Computed values

Compound, Case, Theory, Remark, Result
low-density non-crystalline InGaZnO4 (mass density 4.75 g/cm³), "In atom (with a share of the trapped electrons; neighbours O at 2.10, 2.23, 2.31, 2.43 and 2.45 Å; nearest metal In at 2.81 Å; 2.02 Å from the defect) at an O vacancy (charge 0; the missing O was bonded to 3 In and 1 Ga; nearest metals In at 2.0 Å, Ga at 2.0 Å, In at 2.2 Å, In at 2.5 Å and Zn at 3.5 Å)", r²SCAN, not checked against measurements; a learned potential made the glass; with the core hole its sign may differ, initial-state In 1s binding-energy shift (relative to its element's mean in the defect-free film) 0.24 eV; initial-state In 1s binding-energy shift (relative to the same atom without the defect) 0.49 eV
amorphous indium gallium oxide with an atomic In:Ga ratio of 1:1, "In atom (bonded to 5 O and 1 H; to 5 O without the defect; 2.13 Å from the defect) at an O vacancy holding two H (charge 0; as two H on metals; the missing O was bonded to 1 In and 2 Ga; nearest metals Ga at 1.9 Å, Ga at 2.0 Å, In at 2.2 Å, In at 3.2 Å and Ga at 3.2 Å)", r²SCAN, not checked against measurements; a learned potential made the glass; with the core hole its sign may differ, initial-state In 1s binding-energy shift (relative to its element's mean in the defect-free film) 0.60 eV; initial-state In 1s binding-energy shift (relative to the same atom without the defect) -0.01 eV
amorphous indium gallium oxide with an atomic In:Ga ratio of 3:1, "In atom (bonded to 5 O; 3.90 Å from the defect) at an O vacancy holding two H (charge 0; as two H on metals; the missing O was bonded to 1 In and 2 Ga; nearest metals Ga at 1.8 Å, In at 2.2 Å, Ga at 2.5 Å, Ga at 2.9 Å and Ga at 3.5 Å)", r²SCAN, not checked against measurements; a learned potential made the glass; with the core hole its sign may differ, initial-state In 1s binding-energy shift (relative to its element's mean in the defect-free film) 0.18 eV; initial-state In 1s binding-energy shift (relative to the same atom without the defect) 0.22 eV
In2O3 with an amorphous structure, "In atom (bonded to 5 O; to 6 O without the defect; 2.17 Å from the defect) at an O vacancy (charge 0; the missing O was bonded to 4 In; nearest metals In at 1.8 Å, In at 2.2 Å, In at 2.9 Å, In at 3.0 Å and In at 3.1 Å)", r²SCAN, not checked against measurements; a learned potential made the glass; it may ionize in a larger cell; includes a lasting rearrangement of the glass; with the core hole its sign may differ, initial-state In 1s binding-energy shift (relative to its element's mean in the defect-free film) 0.45 eV; initial-state In 1s binding-energy shift (relative to the same atom without the defect) 0.44 eV
amorphous In-Ga-Zn oxide (In:Ga:Zn = 4:1:1), "In atom (bonded to 5 O; to 6 O without the defect; 2.36 Å from the defect) at an O vacancy (charge +2; the missing O was bonded to 3 In and 1 Zn; nearest metals In at 2.3 Å, In at 2.4 Å, In at 2.4 Å, Zn at 2.7 Å and Ga at 3.6 Å)", r²SCAN, "not checked against measurements; a learned potential made the glass; includes a lasting rearrangement of the glass; without the cell's charged background, about 0.2 eV higher per unit of positive charge; with the core hole its sign may differ", initial-state In 1s binding-energy shift (relative to its element's mean in the defect-free film) 0.05 eV; initial-state In 1s binding-energy shift (relative to the same atom without the defect) 0.01 eV
"amorphous multicomponent oxide with In, Ga and Zn cations in a mole ratio of 2:1:3", "In atom (bonded to 6 O; 3.00 Å from the defect) at an O vacancy holding two H (charge +2; as one H on metal and a hydroxyl; the missing O was bonded to 1 In and 2 Zn; nearest metals Zn at 1.9 Å, In at 2.2 Å, Zn at 2.4 Å, In at 3.1 Å and Zn at 3.6 Å)", r²SCAN, "not checked against measurements; a learned potential made the glass; without the cell's charged background, about 0.2 eV higher per unit of positive charge; with the core hole its sign may differ", initial-state In 1s binding-energy shift (relative to its element's mean in the defect-free film) 0.19 eV; initial-state In 1s binding-energy shift (relative to the same atom without the defect) 0.35 eV
"amorphous multicomponent oxide with In, Ga and Zn cations in a mole ratio of 3:1:1", "In atom (bonded to 5 O; 2.76 Å from the defect) at interstitial H (charge +1; as a hydroxyl; nearest metals In at 2.5 Å, Zn at 2.6 Å, In at 2.8 Å, In at 2.8 Å and Zn at 2.8 Å)", r²SCAN, "not checked against measurements; a learned potential made the glass; includes a lasting rearrangement of the glass; without the cell's charged background, about 0.2 eV higher per unit of positive charge; with the core hole its sign may differ", initial-state In 1s binding-energy shift (relative to its element's mean in the defect-free film) -0.12 eV; initial-state In 1s binding-energy shift (relative to the same atom without the defect) -0.09 eV
"amorphous multicomponent oxide with In, Ga and Zn cations in a mole ratio of 3:1:2", "In atom (bonded to 6 O; 3.58 Å from the defect) at an O vacancy holding one H (charge +1; as H on metal; the missing O was bonded to 3 In and 1 Zn; nearest metals Zn at 2.0 Å, In at 2.2 Å, In at 2.5 Å, In at 2.5 Å and In at 3.6 Å)", r²SCAN, "not checked against measurements; a learned potential made the glass; without the cell's charged background, about 0.2 eV higher per unit of positive charge; with the core hole its sign may differ", initial-state In 1s binding-energy shift (relative to its element's mean in the defect-free film) -0.32 eV; initial-state In 1s binding-energy shift (relative to the same atom without the defect) 0.04 eV
"amorphous multicomponent oxide with In, Ga and Zn cations in a mole ratio of 2:1:1", "In atom (bonded to 6 O; 3.80 Å from the defect) at interstitial H (charge +1; as a hydroxyl; nearest metals Zn at 2.5 Å, In at 2.7 Å, In at 2.8 Å, In at 3.2 Å and In at 3.2 Å)", r²SCAN, "not checked against measurements; a learned potential made the glass; without the cell's charged background, about 0.2 eV higher per unit of positive charge; with the core hole its sign may differ", initial-state In 1s binding-energy shift (relative to its element's mean in the defect-free film) 0.03 eV; initial-state In 1s binding-energy shift (relative to the same atom without the defect) 0.07 eV
"amorphous multicomponent oxide with In, Ga and Zn cations in a mole ratio of 4:2:3", "In atom (bonded to 5 O; 3.73 Å from the defect) at interstitial H (charge -1; as a hydroxyl; nearest metals Ga at 2.2 Å, Zn at 2.2 Å, Ga at 2.5 Å, Zn at 2.6 Å and In at 3.1 Å)", r²SCAN, "not checked against measurements; a learned potential made the glass; metals trap two of the electrons, and in HSE06 such forms are almost never as stable as charge +1; includes a lasting rearrangement of the glass; without the cell's charged background, about 0.2 eV higher per unit of positive charge; with the core hole its sign may differ", initial-state In 1s binding-energy shift (relative to its element's mean in the defect-free film) 0.13 eV; initial-state In 1s binding-energy shift (relative to the same atom without the defect) 0.08 eV
"amorphous multicomponent oxide with In, Ga and Zn cations in a mole ratio of 1:2:1", "In atom (bonded to 6 O; 3.34 Å from the defect) at interstitial H (charge -1; as H on metal; nearest metals Zn at 1.5 Å, Ga at 2.1 Å, In at 3.3 Å, Zn at 3.4 Å and Ga at 3.5 Å)", r²SCAN, "not checked against measurements; a learned potential made the glass; usually not the lowest form at this charge; includes a lasting rearrangement of the glass; without the cell's charged background, about 0.2 eV higher per unit of positive charge; with the core hole its sign may differ", initial-state In 1s binding-energy shift (relative to its element's mean in the defect-free film) 0.03 eV; initial-state In 1s binding-energy shift (relative to the same atom without the defect) 0.11 eV
amorphous In-Ga-Zn oxide (In:Ga:Zn = 10:1:1), "In atom (neighbours O at 2.06, 2.11, 2.12, 2.16 and 2.28 Å; nearest metal In at 3.09 Å), defect-free, quenched sample 1", r²SCAN, not checked against measurements; a learned potential made the glass, initial-state In 1s binding-energy shift (relative to its element's mean in the defect-free film) 0.06 eV